Calculated properties

Compound & System & Functional & Remark & Result \\
\hline
bare (0001) surface of β-Si$_3$N$_4$ & band of the rock of CH3 bonded to Si (the 2nd highest in wavenumber of 3 such; 3 modes per cell) at the reacting site after the step SiMe3(NMe2) → SiMe3* + NMe2*, in-plane cell area of 1.5 nm² & DFT-PBEsol & not checked against measurements; the product may have lower forms; rough, from few k-points & infrared band strength per cell, summed over the two in-plane axes 350 km/mol \\
α-cristobalite SiO2(101) with 4.9 single silanols per nm² & band of the Si-O stretch of OH bonded to Hf and Si (mixed with the torsion of OH bonded to Si; 2 modes per cell) at the reacting site before the step Hf-O-H* + InMe3 → Hf-O-InMe2* + CH4 (earlier: HfCl4 binds at O-H and loses Cl as HCl, then H2O replaces the grafted group's Cl with OH, releasing HCl (three times)), 1.6 nm² cell & DFT-PBEsol & not checked against measurements & infrared intensity per cell for polarization perpendicular to the surface 55 km/mol \\